Calculated properties

Nb$_{4}$GeC$_{3}$ in P6$_{3}$/mmc was studied in DFT (r2SCAN), where its density of states at the Fermi energy equals 0.40 per eV per atom.